Computed values

Within DFT-r2SCAN, the (11-20) surface of Pb4SnSeTe4 (R-3m) (6.7 Å film) is found to have a mean nearest-neighbour distance of 3.009 angstrom, a vertical distance between the film's topmost and bottommost nuclei of 4.599 angstrom and a shortest interatomic distance of 2.830 angstrom. A film with its surfaces parallel to the (11-20) planes of intermetallic MgScIr2Ga2 (ca. 9 Å thick, outermost gallium exchanged for indium) was studied in DFT-PBEsol, where its mean nearest-neighbour distance equals 2.599 angstrom, its thickness between the outermost atoms equals 7.637 angstrom and its first-neighbor distance from a substitutional site to the film's host atoms equals 2.738 angstrom. Within DFT-HSE06, ordered K0.4Li0.6Br(010) (C2/m) (6.3 Å thick film) is found to have a mean nearest-neighbour distance of 2.609 angstrom, a vertical distance between the film's topmost and bottommost nuclei of 4.537 angstrom and a shortest interatomic distance of 2.374 angstrom. Within DFT-r2SCAN, the (100) surface of Co4PtNi8 (C2/m) (11.7 Å film) is found to have a mean nearest-neighbour distance of 2.422 angstrom, a vertical distance between the film's topmost and bottommost nuclei of 11.15 angstrom and a shortest interatomic distance of 2.351 angstrom. Within DFT-r2SCAN, the (100) surface of niobium nickel silicide NbNiSi (P4/nmm) (7.1 Å thick film) is found to have a mean nearest-neighbour distance of 2.389 angstrom, a vertical distance between the film's topmost and bottommost nuclei of 5.617 angstrom and a shortest interatomic distance of 2.269 angstrom. The (11-20) surface of lithium manganese iridium oxide LiMnIrO6 (P312) (10.0 Å thick film) was studied in DFT-r2SCAN, where its mean nearest-neighbour distance equals 1.807 angstrom, its vertical distance between the film's topmost and bottommost nuclei equals 10.25 angstrom and its shortest interatomic distance equals 1.587 angstrom. Within r2SCAN+D3(BJ), a sheet of MgB2F8 (C2/m) (1 layer) is found to have a mean nearest-neighbour distance of 1.442 angstrom and a b of 8.070 angstrom. Within DFT-r2SCAN, InAl2BAs4(11-20) (R3m) (3.9 Å thick film) is found to have a mean nearest-neighbour distance of 2.264 angstrom, a vertical distance between the film's topmost and bottommost nuclei of 2.766 angstrom and a shortest interatomic distance of 1.984 angstrom. intermetallic Co2Ag(10-11) (P-3m1) (6.7 Å thick film) was studied in DFT-r2SCAN, where its mean nearest-neighbour distance equals 2.464 angstrom, its vertical distance between the film's topmost and bottommost nuclei equals 5.270 angstrom and its shortest interatomic distance equals 2.352 angstrom. Within DFT-PBEsol, a film with its surfaces parallel to the (001) planes of cobalt selenide CoSe2 (ca. 10 Å thick, outermost selenium exchanged for tellurium) is found to have a mean nearest-neighbour distance of 2.319 angstrom, a thickness between the outermost atoms of 7.724 angstrom and a first-neighbor distance from a substitutional site to the film's host atoms of 2.530 angstrom. The (100) surface of rubidium potassium osmium oxide RbK2OsO4 (I-4m2) (9.5 Å thick film) was studied in DFT-r2SCAN, where its mean nearest-neighbour distance equals 2.160 angstrom, its vertical distance between the film's topmost and bottommost nuclei equals 8.533 angstrom and its shortest interatomic distance equals 1.785 angstrom. Within DFT-r2SCAN, intermetallic BaAu2Sn2(100) (P4/nmm) (7.1 Å thick film) is found to have a mean nearest-neighbour distance of 2.925 angstrom, a vertical distance between the film's topmost and bottommost nuclei of 5.214 angstrom and a shortest interatomic distance of 2.722 angstrom.